Cs3Ti2Br9 (space group Cmc21) by r2SCAN+U+rVV10 → vibrational free energy at 50 K 17 meV per atom, vibrational free energy at 100 K 8 meV per atom, vibrational free energy at 200 K -24 meV per atom, vibrational free energy at 298 K -68 meV per atom, vibrational free energy at 600 K -247 meV per atom, vibrational free energy at 1000 K -545 meV per atom
β-vanadyl phosphate by DFT (r2SCAN) → vibrational free energy at 50 K 94 meV per atom, vibrational free energy at 100 K 93 meV per atom, vibrational free energy at 200 K 86 meV per atom, vibrational free energy at 298 K 73 meV per atom, vibrational free energy at 600 K 3 meV per atom, vibrational free energy at 1000 K -141 meV per atom
cubic Sr<sub>3</sub>PBr<sub>3</sub> (space group I4<sub>1</sub>32) by r2SCAN+rVV10 → vibrational free energy at 50 K 21 meV per atom, vibrational free energy at 100 K 15 meV per atom, vibrational free energy at 200 K -12 meV per atom, vibrational free energy at 298 K -50 meV per atom, vibrational free energy at 600 K -212 meV per atom, vibrational free energy at 1000 K -485 meV per atom
γ-calcium orthogermanate by DFT (r2SCAN) → vibrational free energy at 50 K 66 meV per atom, vibrational free energy at 100 K 65 meV per atom, vibrational free energy at 200 K 56 meV per atom, vibrational free energy at 298 K 40 meV per atom, vibrational free energy at 600 K -46 meV per atom, vibrational free energy at 1000 K -215 meV per atom